We ran TM on rhombohedral LaBiRuAlO6 [R3] and found that its density of electronic states g(E) within roughly 0.4 eV on either side of the Fermi level is 0.343 states/eV per atom, its DOS spin polarization near E_F is -72.93 %, its highest spin magnetic moment among all atomic sites is 0.717 μ_B and its E_mix (ref. La2RuAlO6 and Bi2RuAlO6, both R-3) is -4.259 meV per atom.
When tetragonal Ba10CaLa [I4/mmm] (+2% biaxial strain in the (100) plane) is calculated with mBEEF, the density of electronic states g(E) within roughly 0.4 eV on either side of the Fermi level is 1.606 states/eV per atom, the strain-induced change in total energy is 1.803 meV per atom and the ⟨σ_∥⟩ (tension positive) is 0.328 GPa.
We ran r2SCAN on orthorhombic Ba2Mg2CuAg [Imma] and found that its density of electronic states g(E) within roughly 0.4 eV on either side of the Fermi level is 0.710 states/eV per atom, its highest Γ-point phonon frequency of the simulation cell is 232.2 cm⁻¹ and its E_mix (ref. BaMgCu and BaMgAg, both P4/nmm) is 4.665 meV per atom.
We ran TM on Ta10MoW [C2/m] (+1.5% biaxial strain in the (001) plane, other dimensions held) and found that its density of electronic states g(E) within roughly 0.4 eV on either side of the Fermi level is 1.169 states/eV per atom.
We ran LDA on cubic PtAg3 [Pm-3m] and found that its density of electronic states g(E) within roughly 0.4 eV on either side of the Fermi level is 0.337 states/eV per atom.
We ran r2SCAN on monoclinic Ti3Co6Ni2Pt [C2/m] (remark: doubtful) and found that its density of electronic states g(E) within roughly 0.4 eV on either side of the Fermi level is 0.520 states/eV per atom, its DOS spin polarization near E_F is -82.35 %, its highest Γ-point phonon frequency of the simulation cell is 304.0 cm⁻¹, its highest spin magnetic moment among all atomic sites is 1.385 μ_B and its E_mix (ref. TiCo2Pt and TiCo2Ni, both P4/mmm) is 11.46 meV per atom.
When LuTi2Al2Ga2 [Imm2] is calculated with r2SCAN, the density of electronic states g(E) within roughly 0.4 eV on either side of the Fermi level is 0.768 states/eV per atom, the highest Γ-point phonon frequency of the simulation cell is 387.8 cm⁻¹ and the E_mix (ref. LuTi2Ga4 and LuTi2Al4, both I4/mmm) is -1.485 meV per atom.
When monoclinic Hf6TaNbAl4 [C2/m] is calculated with PBEsol, the density of electronic states g(E) within roughly 0.4 eV on either side of the Fermi level is 0.782 states/eV per atom, the Hill-averaged shear modulus G_H is 62.82 GPa, the VRH-averaged elastic modulus E is 162.4 GPa, the highest Γ-point phonon frequency of the simulation cell is 315.9 cm⁻¹, the E_mix (ref. Hf3NbAl2 and Hf3TaAl2, both P-3m1) is -0.164 meV per atom and the ν_VRH is 0.293.
When hexagonal Hf3ZrV2N6 [P-6m2] (on the lattice of Hf3ZrNb2N6) is calculated with rVV10, the density of electronic states g(E) within roughly 0.4 eV on either side of the Fermi level is 0.588 states/eV per atom.
We ran r2SCAN+D3(BJ)-ATM on YCdIn2 [C2/m] and found that its density of electronic states g(E) within roughly 0.4 eV on either side of the Fermi level is 0.340 states/eV per atom.
When orthorhombic LaPtGa3 [Fmm2] is calculated with rev-vdW-DF2, the density of electronic states g(E) within roughly 0.4 eV on either side of the Fermi level is 0.436 states/eV per atom.
We ran LDA on tetragonal CaHfZrIr2 [I-4m2] and found that its density of electronic states g(E) within roughly 0.4 eV on either side of the Fermi level is 0.634 states/eV per atom.